{"compound": "amorphous InGaZnO4 of low density (5.53 g/cm³)", "system": "Zn atom (bonded to 4 O; 2.14 Å from the defect) at an O vacancy (charge +2; the missing O was bonded to 2 Ga and 2 Zn; nearest metals Zn at 2.1 Å, Ga at 2.3 Å, Ga at 2.4 Å, Zn at 2.4 Å and Ga at 2.9 Å)", "method": "LAK on r2SCAN geometries", "remark": "such values missed their lab check; a learned potential made the glass", "quadrupole coupling C_Q of ⁶⁷Zn [MHz]": -17.5}